When Ba$_{3}$Br$_{2}$F$_{4}$ (space group I4/mmm, tetragonal) is calculated with r²SCAN, the cell volume per atom is 23.6 Å^3/atom.